{"compound": "MgO", "space_group": "Fm-3m", "system": "N on O's site next to a vacancy of O, charge +2, spin 1/2, about C2 symmetry, nucleus: Mg with 5 O at 2.03 to 2.11 Å and 1 N at 2.19 Å, 2.19 Å from the atom with the most spin, mean of 2 alike", "method": "DD-PBE0 on HSE06 geometries", "remark": "the isotropic part lacks core polarization", "²⁵Mg Fermi contact term a_iso [MHz]": -4.96, "axial component b of the ²⁵Mg hyperfine tensor (A∥ = A_iso + 2b) [MHz]": -1.94}